Calculated properties

With LDA, we obtain for monolayer Sn₂SSe in the SnS structure, Sn and S on top, Sn and Se at the bottom (optimized after seeding polar displacements) (remark: not checked against measurements) an in-plane lattice constant along armchair of 4.177 Å, a zigzag-direction cell parameter of 4.098 Å, a thickness between the outermost atomic planes of 2.76 Å, an armchair component of the polar cation displacement of 0.181 Å, a 2D polarization (in-plane) of 172 pC/m and an electrostatic potential difference (top vacuum minus bottom vacuum) of 0.031 V.
With LDA, we obtain for PbSnSeTe in SnS-type monolayer form, Sn and Se up, Pb and Te down (optimized after seeding polar displacements) (remark: not checked against measurements) an in-plane lattice constant along armchair of 4.482 Å, a zigzag-direction cell parameter of 4.351 Å, a thickness between the outermost atomic planes of 2.97 Å, an armchair component of the polar cation displacement of 0.218 Å, a 2D polarization (in-plane) of 182 pC/m and an electrostatic potential difference (top vacuum minus bottom vacuum) of -0.282 V.